{"compound": "Th2Se5", "space_group": "Pbcn", "system": "Sb-on-Se substitution, 8d site (0.13, 0.39, 0.12)", "method": "DD-RSH-CAM", "E(1-/0) - E_VBM [eV]": 0.00, "E_CBM - E(1-/0) [eV]": 1.27}
{"compound": "alpha-alumina", "space_group": "R-3c", "system": "La-on-Al substitution complexed with a Zn-on-Al substitution", "method": "HSE06", "E(0/1+) - E_VBM [eV]": 0.69, "E_CBM - E(0/1+) [eV]": 7.42, "E(1-/0) - E_VBM [eV]": 1.66, "E_CBM - E(1-/0) [eV]": 6.44}
{"compound": "magnesium scandium selenide spinel", "system": "Al-on-Mg substitution", "method": "r²SCAN with HSE06 band edges", "E(0/1+) - E_VBM [eV]": 2.00, "E_CBM - E(0/1+) [eV]": 0.03}
{"compound": "Cu2CdGeTe2S2", "space_group": "C2", "system": "Mg-on-Cu substitution", "method": "r²SCAN with HSE06 band edges", "E(0/1+) - E_VBM [eV]": 1.03, "E_CBM - E(0/1+) [eV]": 0.01}
{"compound": "MgScGaO4", "space_group": "Imma", "system": "O-site vacancy, site multiplicity 8, Wyckoff letter h, frac. coords 0 0.01 0.25", "method": "DD-RSH-CAM", "remark": "further charges may be stable", "E(1+/2+) - E_VBM [eV]": 4.19, "E_CBM - E(1+/2+) [eV]": 2.23, "E(0/1+) - E_VBM [eV]": 4.22, "E_CBM - E(0/1+) [eV]": 2.21}
{"compound": "CsTaB2O6", "space_group": "Pmn21", "system": "O-site vacancy, Wyckoff position 2a (0, 0.04, 0.38)", "method": "r²SCAN with HSE06 band edges", "remark": "further charges may be stable", "E(1+/2+) - E_VBM [eV]": 3.93, "E_CBM - E(1+/2+) [eV]": 1.01}
{"compound": "chromium trioxide", "space_group": "Ama2", "system": "Cr-site vacancy", "method": "r²SCAN+rVV10 with HSE06 band edges", "E(0/1+) - E_VBM [eV]": 1.18, "E_CBM - E(0/1+) [eV]": 2.23, "E(1-/0) - E_VBM [eV]": 2.25, "E_CBM - E(1-/0) [eV]": 1.16, "E(2-/1-) - E_VBM [eV]": 2.77, "E_CBM - E(2-/1-) [eV]": 0.64}
{"compound": "Mg4ZnSe5", "space_group": "R3m", "system": "interstitial Se", "method": "r²SCAN+rVV10 with HSE06 band edges", "remark": "further charges may be stable", "E(0/2+) - E_VBM [eV]": 0.35, "E_CBM - E(0/2+) [eV]": 2.70, "E(1-/0) - E_VBM [eV]": 2.75, "E_CBM - E(1-/0) [eV]": 0.30, "E(2-/1-) - E_VBM [eV]": 2.89, "E_CBM - E(2-/1-) [eV]": 0.15}
{"compound": "Mg2Cd3Se5", "space_group": "I-4m2", "system": "Al on Mg's site", "method": "r²SCAN+rVV10 with HSE06 band edges", "E(0/1+) - E_VBM [eV]": 2.22, "E_CBM - E(0/1+) [eV]": 0.03}
{"compound": "Mg3(BO3)F3", "space_group": "P63/m", "system": "Cl-on-O substitution", "method": "r²SCAN with HSE06 band edges", "E(1-/1+) - E_VBM [eV]": 5.45, "E_CBM - E(1-/1+) [eV]": 2.14}
{"compound": "ZrGeTe4", "space_group": "Cmc21", "system": "N-on-Te substitution, Wyckoff position 4a (0, 0.22, 0.42)", "method": "HSE06", "E(1-/0) - E_VBM [eV]": 0.02, "E_CBM - E(1-/0) [eV]": 0.72}
{"compound": "monoclinic hafnium oxide", "space_group": "P21/c", "system": "Al-on-Hf substitution complexed with a S-on-O substitution", "method": "PBE0", "remark": "a level of Al_Hf–S_O may be missing", "E(1-/3+) - E_VBM [eV]": 2.78}
{"compound": "MgZn3S4", "space_group": "I-42m", "system": "antisite Zn on the S sublattice", "method": "r²SCAN with HSE06 band edges", "E(1+/2+) - E_VBM [eV]": 1.89, "E_CBM - E(1+/2+) [eV]": 1.73, "E(0/1+) - E_VBM [eV]": 2.10, "E_CBM - E(0/1+) [eV]": 1.51, "E(1-/0) - E_VBM [eV]": 3.07, "E_CBM - E(1-/0) [eV]": 0.55}
{"compound": "Ba2P2TeO9", "space_group": "P-1", "system": "C-on-O substitution, Wyckoff site 2i, x = 0.47, y = 0.7, z = 0.81", "method": "HSE06", "E(0/1+) - E_VBM [eV]": 2.76, "E_CBM - E(0/1+) [eV]": 2.40, "E(1-/0) - E_VBM [eV]": 2.90, "E_CBM - E(1-/0) [eV]": 2.26, "E(2-/1-) - E_VBM [eV]": 3.23, "E_CBM - E(2-/1-) [eV]": 1.93}
{"compound": "spinel zinc indate", "system": "antisite In on the Zn sublattice", "method": "r²SCAN with HSE06 band edges", "remark": "Its formation energy is below zero at every Fermi level, so either the crystal takes up this defect in bulk, or a competing phase that would limit it isn't listed", "E(0/1+) - E_VBM [eV]": 2.92, "E_CBM - E(0/1+) [eV]": 0.03}
{"compound": "CsLiHgTe2", "space_group": "I-4m2", "system": "F-on-Te substitution", "method": "r²SCAN+rVV10 with HSE06 band edges", "remark": "further charges may be stable", "E(1-/1+) - E_VBM [eV]": 1.28, "E_CBM - E(1-/1+) [eV]": 0.22}
{"compound": "Ca2Ge7O16", "space_group": "P-4b2", "system": "interstitial O", "method": "r²SCAN with HSE06 band edges", "E(1+/2+) - E_VBM [eV]": 0.92, "E_CBM - E(1+/2+) [eV]": 4.13, "E(0/1+) - E_VBM [eV]": 1.69, "E_CBM - E(0/1+) [eV]": 3.37, "E(2-/0) - E_VBM [eV]": 2.90, "E_CBM - E(2-/0) [eV]": 2.16}
{"compound": "AgInS2", "space_group": "R-3m", "system": "S vacancy", "method": "DD-RSH-CAM", "remark": "further charges may be stable", "E(1+/2+) - E_VBM [eV]": 1.12, "E_CBM - E(1+/2+) [eV]": 0.04, "E(0/1+) - E_VBM [eV]": 1.15, "E_CBM - E(0/1+) [eV]": 0.01}
{"compound": "ScAlCO", "space_group": "P63mc", "system": "Al-site vacancy", "method": "HSE06", "remark": "further charges may be stable", "E(1+/3+) - E_VBM [eV]": 1.06, "E_CBM - E(1+/3+) [eV]": 1.12, "E(2-/1+) - E_VBM [eV]": 1.15, "E_CBM - E(2-/1+) [eV]": 1.03, "E(3-/2-) - E_VBM [eV]": 1.46, "E_CBM - E(3-/2-) [eV]": 0.72}
{"compound": "Ba2Hf3O8", "space_group": "C2/m", "system": "Al on Hf's site, site 4h at 0 0.26 0.5", "method": "r²SCAN with HSE06 band edges", "E(1-/0) - E_VBM [eV]": 1.13, "E_CBM - E(1-/0) [eV]": 4.57}
{"compound": "TiSi2O6", "space_group": "C2/c", "system": "Nd on Ti's site", "method": "r²SCAN with HSE06 band edges", "remark": "further charges may be stable; 4f levels left out", "E(1-/0) - E_VBM [eV]": 1.77, "E_CBM - E(1-/0) [eV]": 3.44}
{"compound": "C6H3N2SBr", "space_group": "P-1", "system": "H vacancy, site 2i at 0.16 0.39 0.13", "method": "HSE06", "remark": "further charges may be stable", "E(1-/0) - E_VBM [eV]": 2.97, "E_CBM - E(1-/0) [eV]": 0.27}
{"compound": "alpha-gallium nitride", "system": "B-on-Ga substitution complexed with an In-on-Ga substitution", "method": "r²SCAN", "E(0/1+) - E_VBM [eV]": -0.34}
{"compound": "ZnAlON", "space_group": "Pmc21", "system": "S-on-N substitution", "method": "r²SCAN with HSE06 band edges", "E(0/1+) - E_VBM [eV]": 3.40, "E_CBM - E(0/1+) [eV]": 0.05}